DFT results

| Crystal | Space group | Case | Theory | Remark | Isotropic part of the nitrogen-14 hyperfine tensor [MHz] | ¹⁴N anisotropic hyperfine constant b (A∥ = a + 2b) [MHz] |
|---|---|---|---|---|---|---|
| wurtzite AlN | P63mc | C on N's site next to Ca on Al's site, charge +1, spin 1/2, about Cs symmetry, nucleus: N with 4 Al at 1.85 to 1.90 Å, 2.82 Å from the atom with the most spin, mean of 2 alike | r2SCAN on HSE06 geometries | this charge is never the stable one; in a test radical the isotropic part was over 25% off the all-electron value | 4.41 | 3.70 |